First-principles data

compound	symmetry	system	method	remark	electron band mass [m_e]
rhombohedral AgLiTaNbO6	R3, rhombohedral	-	DFT (PBE)	doubtful	1.21
zircon-type LuVO4	I41/amd	-	DFT (PBEsol)	-	1.13
orthorhombic ordered Cd0.2Hg0.4Zn0.4S	Imm2, orthorhombic	biaxial ε∥ = +0.75%, (010) plane	r2SCAN meta-GGA	-	0.12
trigonal ordered Ge0.25Si0.75	P3m1, trigonal	-	DFT-LDA	doubtful: the gap is so narrow that the bands may be inverted	0.27
trigonal CdZn5S6	P3m1, trigonal	pressure: 1 GPa	PBE+D3(BJ)	-	0.19
tetragonal ordered AgInI0.5Cl0.5Br	P4mm, tetragonal	-	DFT (PBE)	-	0.41
monoclinic hafnium dioxide	P21/c, monoclinic	biaxial ε∥ = -1.5%, (001) plane	r2SCAN meta-GGA	-	1.36
orthorhombic AlBN2	Pmma, orthorhombic	-	DFT-LDA	-	0.53
orthorhombic Sr3ZrHfTiO9	Amm2, orthorhombic	biaxial ε∥ = +1.5%, (100) plane	r2SCAN meta-GGA	-	0.85
rhombohedral PbZnSSe	R3m, rhombohedral	-	GLLB-SC	-	0.50
rosiaite-type strontium metaantimonate	-	-	DFT (PBE)	-	0.41
monoclinic Ta3VO10	Pm, monoclinic	-	optB88-vdW+U	doubtful	1.88